Computed values

MnP-type NiSi (2 -3 5)/(-1 0 -1) asymmetric 104° grain boundary doped with interstitial oxygen, site ranked 141 of 156 from the most stable by a learned potential, 0.79 solute atoms per nm²
functional: RPBE
remark: not checked against measurements; may depend on the cell's size
E(segregated) − E(most stable site in bulk NiSi): -0.21 eV